crystal & symmetry & theory & lowest zone-centre optic mode frequency (negative when imaginary) [cm-1] \\
\hline
tetragonal Co$_5$PtCu & I4mm & PET-OMat-S (machine-learned potential) & 77.46 \\
tetragonal MoAu$_3$ & I4/mmm & SevenNet-0 (machine-learned potential) & 41.33 \\
trigonal Ni$_5$PdIn$_9$ & P31m & PBEsol & 48.62 \\
V3Cu & Pm-3m & PET-OMAD-S (machine-learned potential) & 191.0 \\